[DFT (r2SCAN)] F5GaSr [No. 87]: calculated bandgap energy = 6.86 eV
[DFT (r2SCAN)] CoLa2MgY [No. 123]: imaginary dielectric function ε2 (interband only) at 0.5 eV = 74, imaginary dielectric function ε2 (interband only) at 0.75 eV = 66, imaginary dielectric function ε2 (interband only) at 1 eV = 35, imaginary dielectric function ε2 (interband only) at 1.25 eV = 23, imaginary dielectric function ε2 (interband only) at 1.5 eV = 19, imaginary dielectric function ε2 (interband only) at 2 eV = 14
[DFT (r2SCAN)] PdY6Zn [No. 139]: nearest-neighbour Y–Pd distance = 3.05 angstrom, nearest-neighbour Y–Zn distance = 3.05 angstrom, first-neighbor distance r(Y–Y) = 3.44 angstrom
[DFT (r2SCAN)] La3TaPd12 [P4/mmm]: CIELAB lightness = 77, CIELAB a* (+ red, − green) = 0.00, yellowness (b*) = 1, CIELAB chroma C* = 1
[r²SCAN+SOC] Cu2K2S4Ti [No. 132]: SOC-induced valence-band spin splitting = 0.00 meV, k-linear spin-splitting coefficient of the valence band = 0.00 eV Å, spin-orbit-induced spin splitting in the conduction band = 0.00 meV, conduction-band spin-splitting coefficient α = 0.00 eV Å
[DFT (r2SCAN)] Co7Rh [P-6m2]: number of 3d electrons per cobalt atom in filled states = 7.7, centre of gravity of the occupied Co 3d states with respect to the Fermi energy = -2.67 eV, number of 4d electrons per rhodium atom in filled states = 8.4, centre of gravity of the occupied Rh 4d states with respect to the Fermi energy = -3.28 eV
[DFT (r2SCAN)] La2RuIr3P4 [P-4m2]: product of resistivity and electron mean free path along the least favourable axis = 52.4 ×10⁻¹⁶ Ω m²
[r²SCAN+rVV10] Bi8I3Pt5 [No. 12]: density of states at the Fermi level = 0.24 per eV per atom
[DFT (r2SCAN)] BaO3Zr [No. 167]: bulk modulus = 160 GPa
[DFT (r2SCAN)] CoCuGa2Hf2Ir2 [No. 115]: product of resistivity and electron mean free path along the least favourable axis = 15.4 ×10⁻¹⁶ Ω m²
[DFT (r2SCAN)] Ni3Sc2Zn2 [No. 166]: imaginary dielectric function ε2 (interband only) at 3 eV = 11, imaginary dielectric function ε2 (interband only) at 5 eV = 9.8
[DFT (r2SCAN)] Ga2MgTi2 [No. 127]: volume-normalized absorption cross section of a small nanosphere in water (400–700 nm) = 18 μm²/μm³, volume-normalized absorption cross section of a small nanosphere in water (700–1350 nm) = 4.6 μm²/μm³